Calculated properties

compound & system & functional & specific surface energy [J/m²] \\
\hline
scheelite-type LiScF₄ & (001)-oriented surface, thickness t = 12.5 Å & PET-MAD-S 1.6+D3(BJ) (machine-learned potential) & 0.72 \\